We ran PBEsol on P1 S2 Sb2 (C2/m) and found that its ΔE$_f$ is -0.18 eV per atom. We ran PBE+D3(BJ) on Sn3S5Se (R3) and found that its ΔE$_f$ is -0.50 eV per atom. We ran PBE+D3 on CdHg3Zn2Te6 (P1) (remark: doubtful: it includes the strain energy of another functional's geometry) and found that its ΔE$_f$ is -0.25 eV per atom. We ran LDA on Al1 N6 Sc5 (C2/m) (remark: doubtful: it includes the strain energy of another functional's geometry) and found that its ΔE$_f$ is -2.21 eV per atom. We ran PBE on Bi7 Pd1 Pt3 Sb1 (R3) and found that its ΔE$_f$ is -0.25 eV per atom. When Bi1 Mg2 O12 Sb3 (Cmm2) is calculated with r2SCAN, the ΔE$_f$ is -1.81 eV per atom. When Li3 Nb1 S3 Te1 (R3m) is calculated with PBEsol, the ΔE$_f$ is -1.00 eV per atom. When a sheet of Na2ReI6 is calculated with MACE-MPA-0 (machine-learned potential), the ΔE$_f$ is -0.69 eV per atom. When K1 Pb2 (Fd$\bar{3}$m) is calculated with PET-OMat-S (machine-learned potential), the ΔE$_f$ is -0.18 eV per atom. When Br1 Cd2 Cl1 H2 O2 (P3m1) is calculated with r2SCAN (remark: doubtful: it includes the strain energy of another functional's geometry), the ΔE$_f$ is -1.23 eV per atom. When Ge1 N8 Si4 Sn1 (Pm) is calculated with revPBE+D3(BJ) (remark: doubtful: it includes the strain energy of another functional's geometry), the ΔE$_f$ is -0.64 eV per atom. We ran MACE-MPA-0 (machine-learned potential) on Ge2 O8 Ta1 Y1 (I$\bar{4}$m2) and found that its ΔE$_f$ is -2.52 eV per atom. We ran LAK on a freestanding sheet of In2 Sb2 Se3 Te3 (remark: doubtful: it includes the strain energy of another functional's geometry) and found that its ΔE$_f$ is -0.27 eV per atom. We ran PET-OMAD-S (machine-learned potential) on Ge1 Hf1 N8 Si4 (Pm) and found that its ΔE$_f$ is -1.03 eV per atom. When Cu6 K1 Rb1 S4 (Cm) is calculated with PBEsol, the ΔE$_f$ is -0.50 eV per atom. We ran PBEsol on Sr2TiNbO6 (I4/m) and found that its ΔE$_f$ is -3.11 eV per atom.